Zn8S6TeSe (space group Pm) / HSE06 / median energy of the optical transitions 6.888 eV
CoFe11B4 (space group Pm, No. 6) / PET-OMat-S (machine-learned potential) / energy of formation -0.2 eV per atom
Cu2AgNi(100) (space group I4/mmm, No. 139), film 7.5 angstroms in thickness / TM / work function 4.6 eV
V3TaTi4Si8 (space group Pmm2, No. 25) / PBEsol / density of states within about 0.4 eV of the Fermi level 0.625 states/eV per atom
Sc6CN2 (space group C2/m, No. 12) / HSEsol / density of states within about 0.2 eV of the Fermi level 0.445 states/eV per atom
AgPS(100) (space group Pnma, No. 62), film 17.7 angstroms in thickness / HSE06 / surface energy 0.2 J/m²
InGd3O6 (space group Cmc21, No. 36), neutral Gd vacancy (site 1 of 2), supercell of 40 atoms / PBEsol / net spin moment of the cell 74 μB / largest spin moment on one atom 6.814 μB
CoRh2W, (100) surface slab, film thickness ca. 8 Å, {0001} surface in the underlying hexagonal setting, Ir substitution at the outermost Co positions / PBEsol / computed band gap 0.0 eV